Q: What does r²SCAN+rVV10 give for the reaction Hf(OiPr)4 → Hf(OiPr)3* + OiPr* (Hf(OiPr)4 = tetraisopropoxohafnium) on non-crystalline TiO2 with 4.1 surface OH groups per square nanometer (1.46 nm² supercell) (remark: one patch of a glass that a learned potential made)?
A: The length of the new Hf-O bond in the product is 2.15 Å and the length of the new O-Ti bond in the product is 1.77 Å.

Task: estimate the r²SCAN+rVV10 result for the reaction O-H* + Hf(NMe2)4 → O-Hf(NMe2)3* + HNMe2 (Hf(NMe2)4 = tetrakis(dimethylamido)hafnium) on (0001) surface of β-Si3N4 with 6.0 OH and 6.0 NH groups per square nanometre (1.50 nm² supercell) (remark: the slab has a lower form).
Answer: length of the new Hf-O bond in the product 2.02 Å

Task: estimate the r²SCAN+rVV10 result for the reaction O-H* + HfI4 → O-HfI3* + HI on amorphous WO3 with 4.1 OH per nm² (a model of tungsten's native oxide) (1.46 nm² cell) (remark: one patch of a glass that a learned potential made).
Answer: length of the new Hf-O bond in the product 1.97 Å

Task: estimate the r²SCAN+rVV10 result for the reaction HfCl4 → HfCl3* + Cl* (opening one of the surface's Si-O bonds) on α-cristobalite SiO2(101) with 4.9 Cl per nm² (1.63 nm² cell).
Answer: length of the new Hf-O bond in the product 1.92 Å and length of the new Cl-Si bond in the product 2.03 Å

Q: What does r²SCAN+rVV10 give for the reaction O-H* + Hf(NEtMe)4 → O-Hf(NEtMe)3* + HNEtMe (first ligand exchange) on hydroxylated bixbyite In2O3(111) surface with a bridging OH density of 3.4 nm⁻² (1.78 nm² surface cell)?
A: The Hf-O bond length of the newly formed bond in the product is 2.01 Å.

Task: estimate the r²SCAN+rVV10 result for the reaction O-H* + Hf(NMe2)4 → O-Hf(NMe2)3* + HNMe2 (first ligand exchange) on hydroxylated m-ZrO2(-111), OH_br density = 4.5 nm⁻² (br = bridging) (1.33 nm² surface cell).
Answer: Hf-O bond length of the newly formed bond in the product 2.21 Å

Q: What does r²SCAN+rVV10 give for the reaction O-H* + HfCpCl3 → O-HfCl3* + CpH (HfCpCl3 = trichloro(cyclopentadienyl)hafnium) on non-crystalline Al2O3 with 7.2 surface OH groups per square nanometer (1.11 nm² supercell) (remark: one patch of a glass that a learned potential made; other bonds change too; the slab has a lower form)?
A: The length of the new Hf-O bond in the product is 2.11 Å.

Task: estimate the r²SCAN+rVV10 result for the reaction O-H* + HfCl4 → O-HfCl3* + HCl (first ligand exchange) on non-crystalline HfO2 with 6.7 surface OH per nm² (1.19 nm² surface cell) (remark: one patch of a glass that a learned potential made).
Answer: Hf-O bond length of the newly formed bond in the product 2.12 Å

Task: estimate the r²SCAN+rVV10 result for the reaction O-H* + HfI4 → O-HfI3* + HI on non-crystalline Ta2O5 with 4.7 surface OH groups per square nanometer (1.27 nm² supercell) (remark: one patch of a glass that a learned potential made; the slab has a lower form).
Answer: length of the new Hf-O bond in the product 1.96 Å

Task: estimate the r²SCAN+rVV10 result for the reaction O-H* + Hf(NEtMe)4 → O-Hf(NEtMe)3* + HNEtMe (first ligand exchange) on hydroxyl-terminated β-Ga2O3(010), 5.8 terminal OH and 5.8 bridging OH per nm² (1.37 nm² surface cell).
Answer: Hf-O bond length of the newly formed bond in the product 1.94 Å

Q: What does r²SCAN+rVV10 give for the reaction O-H* + Hf(NMe2)4 → O-Hf(NMe2)3* + HNMe2 (first ligand exchange) on Ge(100)-2×1 covered by OH and H (one each per dimer), same-side OH arrangement along the dimer row (1.28 nm² surface cell)?
A: The Hf-O bond length of the newly formed bond in the product is 1.93 Å.

Task: estimate the r²SCAN+rVV10 result for the reaction O-H* + HfCl4 → O-HfCl3* + HCl on 4H-SiC(0001), with one OH on each top Si atom (0.98 nm² cell) (remark: on the hexagonally stacked one of this polytype's two terraces).
Answer: length of the new Hf-O bond in the product 1.97 Å

Q: What does r²SCAN+rVV10 give for the reaction O-H* + HfCpCl3 → O-HfCl3* + CpH (HfCpCl3 = trichloro(cyclopentadienyl)hafnium) on amorphous MoO3 with an OH density of 4.1 nm⁻², as a model of native Mo oxide (1.46 nm² supercell) (remark: one patch of a glass that a learned potential made)?
A: The length of the new Hf-O bond in the product is 1.98 Å.